Within PET-OMat-S (machine-learned potential), Sc$_2$FeIn [P4/mmm] (remark: without LO-TO splitting) is found to have a top optical phonon of 301 cm-1.

The (001) surface of ScBiO$_3$ [P2$_1$/c] (7.5 Å thick) was studied in HISS, where its calculated smallest direct gap equals 5.137 eV.

A phosphorus substitutional on carbon in YRu$_2$Zn$_2$C [P4/mmm] (1 in every 4 substituted) was studied in HISS, where its density of states within about 0.4 eV of the Fermi level equals 0.251 states/eV per atom.

Within r2SCAN+D3(BJ), a neutral radium vacancy in Ra$_2$ZrO$_4$ [I4/mmm] (pure-element reservoirs, 35-atom supercell) is found to have a defect formation energy of 8.4 eV.

Zr substituting for Sr in SrCuCrAs2 [I-4m2] (1 in 5) was studied in DFT-PBEsol, where its substitution energy equals 1.9 eV.

MnNiGe [Cmcm] was studied in hybrid DFT (HSE06), where its density of states within about 0.4 eV of the Fermi level equals 0.297 states/eV per atom, its spin polarisation near the Fermi level equals -20.88 % and its largest spin moment on one atom equals 3.971 μB.

A (100)-oriented film of Co$_2$PtSi$_2$ (~13 Å thick, indexed on the ordered crystal's axes, outermost Co replaced by Ir) was studied in HISS, where its work function equals 4.8 eV.

Within DFT-PBEsol, the (001) surface of ZrCo$_4$Ge$_6$ [I-42m] (12.8 Å thick) is found to have a density of states within about 0.2 eV of the Fermi level of 0.452 states/eV per atom.

Within SOGGA, the (001) surface of Nb$_2$O$_2$F$_3$ [C2/c] (10.7 Å thick) is found to have an ionization energy of 4.2 eV.

Within hybrid DFT (HSE06), a neutral gold vacancy in BaCaMgAu$_2$ [I-4m2] (pure-element reservoirs, 25-atom supercell) (remark: doubtful: it includes the strain energy of another functional's geometry) is found to have a defect formation energy of 1.6 eV.

Ca$_3$Ga$_4$Al$_2$ [C2/m] was studied in OFR2 (remark: doubtful: it includes the strain energy of another functional's geometry), where its energy of formation equals -0.5 eV/atom.

A neutral Cu vacancy in CaLaCuSSe2 [Cmcm] (36-atom cell) was studied in DFT (r2SCAN), where its mean outward shift of the defect site's first shell of neighbours equals 0.143 Å and its largest shift of a host atom equals 0.191 Å.

A 2D sheet of Zr$_4$SnSe$_{10}$ was studied in DFT (r2SCAN), where its ionization energy equals 6.1 eV.

The (110) surface of Ir3InAl2 [P4/mmm] (10.5 Å film) was studied in WC, where its density of states within about 0.2 eV of the Fermi level equals 0.458 states/eV per atom.

Within MS-B86bl, neutral hydrogen at an interstitial site in Y$_6$As$_5$Bi [C2/m] (36 atoms per supercell) is found to have a density of states within about 0.4 eV of the Fermi level of 0.140 states/eV per atom.

Fe$_4$Al$_3$Si [P4/mmm] was studied in DFT-PBEsol, where its net moment equals 0.2 μB/atom.

Y$_2$Rh$_2$Zn [Immm] was studied in DFT (LDA), where its density of states within about 0.2 eV of the Fermi level equals 0.525 states/eV per atom.

HfNbAu [P4/nmm] was studied in hybrid DFT (HSE06), where its density of states within about 0.2 eV of the Fermi level equals 0.573 states/eV per atom.

A neutral Sb vacancy (site 1 of 2) in La8Sb5Te [I-4] (28-atom cell, from the pure elements) was studied in DFT-PBEsol, where its defect formation energy equals 3.7 eV.

The (10-10) surface of LaPdIn [P-62m] (19.7 Å thick) was studied in hybrid DFT (HSE06), where its density of states within about 0.2 eV of the Fermi level equals 0.637 states/eV per atom.

Within PET-OMat-S (machine-learned potential), a neutral molybdenum vacancy in Mo$_3$S$_3$Br [R-3] (pure-element reservoirs, 28-atom supercell) is found to have a defect formation energy of 2.5 eV.

Within DFT (r2SCAN), the (0001) surface of C40 TiSi2 [P6222] (10.9 Å film) is found to have a surface energy of 1.9 J/m2.

Rb2LiRhBr6 [P-3m1] was studied in DFT-PBEsol (remark: without LO-TO splitting), where its top optical phonon equals 291 cm-1.

A neutral platinum vacancy (site 1 of 2) in TaPt [Pmma] (24 atoms per supercell) was studied in hybrid DFT (HSE06), where its density of states within about 0.4 eV of the Fermi level equals 0.416 states/eV per atom.

Within DFT (r2SCAN), a bromine substitutional on selenium (next to 1 Ta and 2 W) in a sheet of TaWS$_2$Se$_2$ (1 in every 12 substituted) is found to have a substitution energy of -0.1 eV.

LaIrCoO$_6$ [P312] was studied in r2SCAN+rVV10, where its density of states within about 0.2 eV of the Fermi level equals 0.152 states/eV per atom, its spin polarisation near the Fermi level equals 0.27 % and its largest spin moment on one atom equals 1.140 μB.

Within MACE-MPA-0 (machine-learned potential), Pd$_6$InBi$_2$ [P-62m] (remark: without LO-TO splitting) is found to have a top optical phonon of 169 cm-1.

Within r2SCAN+SOC, a tungsten substitutional on niobium (14-fold site) in Nb$_8$V [I4/mmm] (with 4.17% tungsten) is found to have a density of states within about 0.4 eV of the Fermi level of 1.344 states/eV per atom.

Within optB86b-vdW, a neutral ruthenium-on-indium antisite in Nb$_2$Ru$_3$In [P4/mmm] (pure-element reservoirs, 24-atom supercell) (remark: doubtful: it includes the strain energy of another functional's geometry) is found to have a defect formation energy of 2.0 eV.

Within optPBE-vdW, the (101) surface of MoPt5Cu4 [P4/mmm] (5.4 Å film) (remark: doubtful: it includes the strain energy of another functional's geometry) is found to have a surface energy of 1.9 J/m2.

Within BLYP, SrCaPt$_2$Al$_6$ [Amm2] is found to have a calculated band gap of 0.0 eV.

Within DFT (r2SCAN), a (110)-oriented film of Cs$_2$Rh$_2$NiS$_4$ (thickness ≈ 8 Å, indices referred to the ordered cell) is found to have a work function of 3.6 eV.